Calculated properties

Within r2SCAN+DMFT at 600 K with no U on the anions, CuPtCrO4 (P4122) (double counting: following, bands: r2scan, kelvin: 600, wavelength: 633) is found to have a gap of the paramagnet in DMFT's optics of 1.2 eV, a reflectance at 633 nm by DMFT of 36 %, an absorption coefficient at 633 nm by DMFT of 25.2 per μm, a photon energy at which an insulator's absorption reaches 5 per μm by DMFT of 1.4 eV and a solar absorptance of a 200 nm film by DMFT of 68 %.
Within DFT-r2SCAN, ScPt2Al (Fm-3m) is found to have a resistivity times mean free path of 9.3 10⁻¹⁶ Ω m², a resistivity times mean free path, along the best axis of 9.3 10⁻¹⁶ Ω m², a resistivity times mean free path, along the worst axis of 9.3 10⁻¹⁶ Ω m² and a spin polarisation of the current, negative for the minority spin of 0.00 %.
Within DFT-r2SCAN, the LiNi2Al (110) surface (No. 225) is found to have a work function of 4.2 eV.
ordered LiIn1.75Al0.25GeSb (No. 3) was studied in r2SCAN+rVV10, where its bulk modulus equals 49 GPa.
Within DFT-r2SCAN, TaW2Si6 (No. 139) is found to have a volume of 14 Å³/atom.
Ti4N3 (No. 12) was studied in linear response in r2SCAN, where its electron-phonon coupling λ equals 0.40.
Within r2SCAN+rVV10, TlHg3Cd3SnAs3Se12 (No. 146) is found to have a density of 6.06 g/cm³ and an energy above competing phases of 28 meV/atom.
Within DFT-r2SCAN, Ba2Pd (No. 166) is found to have a width of the hyperbolic range of photon energy of 0.00 eV, a chroma C* of 18, a lightness L* of 73, a redness a* of -4, a yellowness b* of 17 and a least plasma energy over polarisations of 2.36 eV.